When the (0001) surface of TiNb4Te2Se6 (P63/mmc) is calculated with DFT-PBEsol, the vacuum work function is 3.7 eV.

We ran DFT (r2SCAN) on TiNbMn$_4$Sb$_2$(103) (P4/mmm, tetragonal) and found that its vacuum work function is 3.8 eV.

We ran DFT-PBEsol on the (212) surface of NiPd2Cd (P4/mmm) and found that its vacuum work function is 4.7 eV.

When FeSi(100) (P2$_1$/c, monoclinic) is calculated with DFT (r2SCAN), the vacuum work function is 4.5 eV.

When L10 NiPd(110) is calculated with DFT-PBEsol, the vacuum work function is 5.1 eV.

We ran DFT (r2SCAN) on Nb$_4$BeSi(112) (P4/mcc, tetragonal) and found that its vacuum work function is 3.9 eV.

We ran DFT (r2SCAN) on Ta$_6$ReAu(210) (Pm$\bar{3}$, cubic) and found that its vacuum work function is 4.3 eV.

We ran DFT (r2SCAN) on Mn$_3$PdGa$_8$(110) (P4/mmm, tetragonal) and found that its vacuum work function is 4.4 eV.

When FeN(101) (P4$_2$/mmc, tetragonal) is calculated with DFT (r2SCAN), the vacuum work function is 5.3 eV.

When LiZn$_2$FeS$_4$(110) (Pmc2$_1$, orthorhombic) is calculated with DFT (r2SCAN), the vacuum work function is 5.9 eV.

When CoPd$_5$Si$_2$(101) (P$\bar{1}$, triclinic) is calculated with DFT (r2SCAN), the vacuum work function is 4.6 eV.

When TaFe$_7$C(010) (Cmmm, orthorhombic) is calculated with DFT (r2SCAN), the vacuum work function is 4.0 eV.

When L10 CrPt(001) (P4/mmm, tetragonal) is calculated with DFT (r2SCAN), the vacuum work function is 4.5 eV.

We ran DFT (r2SCAN) on L10 MnPt(101) and found that its vacuum work function is 4.9 eV.

We ran DFT-PBEsol on the (103) surface of SrFe2Si2 (I4/mmm) (no spin) and found that its vacuum work function is 3.7 eV.

When Sr$_2$Th$_4$H$_{13}$(031) (Pmmm, orthorhombic) is calculated with DFT (r2SCAN), the vacuum work function is 2.5 eV.

We ran DFT (r2SCAN) on tetragonal Mn$_2$B(103) (I4/mcm, tetragonal) and found that its vacuum work function is 4.5 eV.

We ran DFT (r2SCAN) on Sr$_{10}$Ni$_5$O$_{19}$(100) (C2/m, monoclinic) and found that its vacuum work function is 3.5 eV.

We ran r2SCAN+rVV10 on the (211) surface of VCo (Pm-3m) and found that its vacuum work function is 4.2 eV.

We ran DFT (r2SCAN) on the (010) surface of Fe6SiB (P21/m) and found that its vacuum work function is 3.7 eV.

We ran DFT (r2SCAN) on NbTc$_2$(213) (I4/mmm, tetragonal) and found that its vacuum work function is 4.0 eV.

When YFe(001) (I4$_1$/amd, tetragonal) is calculated with DFT (r2SCAN), the vacuum work function is 3.1 eV.

When the (10-10) surface of TiP-type HfAs (P63/mmc) is calculated with DFT (r2SCAN), the vacuum work function is 4.1 eV.

When Ni$_3$ZnAs$_2$(10$\bar{1}$1) (P6/mmm, hexagonal) (spin polarisation off) is calculated with DFT (r2SCAN), the vacuum work function is 4.7 eV.